| Formula | Theory | W-O distance (reacting bond in the first reactant) [Å] | W-O Mayer bond order (reacting bond in the first reactant) | Hirshfeld charge on the W in the first reactant [e] |
|---|---|---|---|---|
| the gas-phase oxygen transfer WOCl4 + CO → WCl4 + CO2 | ωB97X-D3(BJ) | 1.66 | 2.21 | 0.69 |